Computed values

amorphous oxide with a metal composition of In:Ga:Zn = 1:4:1, O atom (bonded to 2 Ga and 2 Zn; 3.41 Å from the defect) at interstitial H (charge +1; as a hydroxyl; nearest metals Ga at 2.4 Å, Ga at 2.4 Å, Zn at 2.4 Å, Ga at 2.8 Å and Zn at 3.1 Å)
functional: r2SCAN
remark: such values missed their lab check; a learned potential made the glass
C_Q(¹⁷O): 4.19 MHz
EFG asymmetry parameter η: 0.06

hexagonal La2O3, nearest-neighbor N(O)–Hf(La) pair, charge 0, on the O site with 4 La at 2.37 to 2.45 Å, atom: O with 1 Hf at 2.02 Å and 3 La at 2.47 to 2.65 Å, 2.0 Å from the defect
functional: r2SCAN
QTAIM atomic charge of O in the ground state: -1.36 e
change in O Bader charge relative to the perfect crystal: 0.00 e

bare Si0.5Ge0.5(100), with buckled dimers (p(2×2)), one impact of a neutral 50 eV Ar atom, incident along the normal, on a line that passes 0.80 Å from Ge at the top and 1.81 Å from Ge 1.5 Å below the top, slab at 0 K
functional: r²SCAN molecular dynamics
remark: one trajectory, not a mean
maximum depth d_max of Ar below the topmost host atom (negative above it): 0.72 angstrom
minimum projectile–Ge distance along the trajectory: 1.40 angstrom
minimum projectile–Si distance along the trajectory: 1.57 angstrom
max. recoil energy (target Si atoms): 13.60 eV
max. recoil energy (target Ge atoms): 22.53 eV

wurtzite GaN, Pd(Ga) defect, charge 0, spin 3/2, about C3v symmetry, nucleus: N with 4 Ga at 1.94 to 1.95 Å, 4.92 Å from the atom with the most spin, mean of 3 alike
functional: r²SCAN on HSE06 geometries
¹⁴N nuclear quadrupole coupling constant: 0.07 MHz
local spin population from Voronoi analysis: 0.016 electrons

Si40O40N18C10H14 model of amorphous SiOCN with 11 at.% hydrogen, reaction Si-C + HCl → Si-Cl + H-C of one molecule with one Si-C bond, at one 2.03 Å bond picked for a low transition state, with the attacked Si bonded to 1 O, 1 N and 2 C, and the leaving C to 4 Si at angles of 99°, 115° and 116° to the bond
functional: r²SCAN+rVV10
remark: not checked against measurements; the glass is a bond-switching model
insertion energy of the intact molecule from the gas phase to a site beside the bond in the empty glass: -0.56 eV

rhombohedral LaAlO3, Cr(Al) defect, net spin 2 μB at charge +1 and 3 μB at charge 0
functional: HISS
remark: the carrier changes its orbital on the way; from an extrapolated curve; such barriers missed their lab check, and real ones can be far lower
classical barrier for hole capture at charge state 0 (configuration-coordinate diagram): 0.06 eV

TiN(100) slab, bare before N was replaced by 3 Cl at 2.8 per nm², recoil ejection of Ti from the surface, kick along the outward normal to the Ti atom, which has 1 Ti-N and 4 Ti-Cl bonds to the surface and lies 0.48 Å below the highest atom, 0.71 nm² cell at 0 K
functional: r2SCAN
remark: not checked against measurements; the free atom's calculated spin isn't the real one's
vertical dissociation energy for removing a neutral titanium atom at fixed geometry: 9.83 eV

Si(100)(2×1) with 0.5 ML OH and 0.5 ML H paired on each dimer, with OH confined to one side of the row, Cl atom (bonded to Si; one of 2 alike) of intact adsorbed SiCl2, coverage 0.85 per nm²
functional: r²SCAN ΔSCF on r²SCAN+rVV10 geometries
remark: not checked against measurements; the surface is metastable, as it has a lower form; at best metastable, as a reacted form is lower
Cl 2p3/2 XPS chemical shift referenced to the Cl atom bonded to Si in the free SiCl2 molecule: -2.87 eV
initial-state component of the Cl 2p3/2 binding energy shift with respect to Cl bound to Si in gaseous SiCl2: -1.19 eV
final-state term of ΔBE(Cl 2p3/2) vs. gas-phase SiCl2 (reference Cl bonded to Si): -1.68 eV

Mg,Ta co-doped antipolar orthorhombic Pbca HfO2 with 6.25% Mg and 12.5% Ta on the cation sites, stress-free, one quasi-random Hf26Ta4Mg2O64 cell
functional: r²SCAN+rVV10
mean Bader charge on Ta atoms: 3.03 e
mean Bader charge on Hf atoms: 2.73 e
mean Bader charge on Mg atoms: 1.78 e
mean Bader charge on O atoms: -1.35 e

α-cristobalite SiO2(101) surface with a single-silanol density of 4.9 nm⁻², reaction O-Mn(EtCp)* + H2S → O-Mn(SH)* + EtCpH (co-reactant's ligand exchange; following O-H* + Mn(EtCp)2 → O-Mn(EtCp)* + EtCpH; the grafted Mn is bonded to one O and one OH of the surface), 1.63 nm² cell
functional: r²SCAN+rVV10
length of the newly formed Mn-S bond in the product: 2.28 angstrom

amorphous In-Ga-Zn oxide (In:Ga:Zn = 3:2:1), Zn atom (bonded to 4 O; 3.59 Å from the defect) at interstitial H (charge -1; as H on metal; nearest metals Ga at 1.6 Å, In at 2.3 Å, Zn at 2.7 Å, In at 2.8 Å and In at 3.3 Å)
functional: r2SCAN
remark: such values missed their lab check; a learned potential made the glass; usually not the lowest form at this charge
⁶⁷Zn quadrupole coupling C_Q (eQV_zz/h): 27.5 MHz
EFG asymmetry parameter η: 0.83

Ni atom dissolved interstitially in amorphous AlN, mean over cells' lowest sites
functional: PBEsol on r²SCAN geometries
remark: not checked against measurements; a learned potential made the glass
double donor level (+2/+1) above Ev: 0.41 eV
donor level (+1/0) above Ev: 0.63 eV